Cs2Rh2Se3S [#8] / LDA (remark: doubtful: it includes the strain energy of another functional's geometry) / energy of formation -0.8 eV/atom
hexagonal perovskite barium nickelate, Mo substitutional on Ni, Mo doping level: 25% / PBEsol+SOC / net spin moment of the cell 1.997 μB / largest spin moment on one atom 1.357 μB / largest orbital moment on one atom, in size 0.113 μB
In2TeS(110) surface [#31], film thickness 6.3 Å / PET-MAD-S 1.6 (machine-learned potential) / surface energy 0.2 J/m2
SrCaAuAl [#38] / r2SCAN+D3(BJ)+SOC / calculated band gap 0.0 eV